DFT results

DFT-HSE06 gives Hg2SnSe4 (P212121) a computed lowest direct bandgap of 0.87 eV.
DFT-r2SCAN gives tetragonal RbSrSb (P4/nmm) a net spin moment of 0.00 Bohr magnetons per atom.
DFT-r2SCAN predicts that MnNi4Ga2Al (R-3m) has a computed bandgap of 0.00 eV.
HSEsol gives tetragonal MgBeS2 (I-42d) a formation energy per atom of -1.35 eV/atom.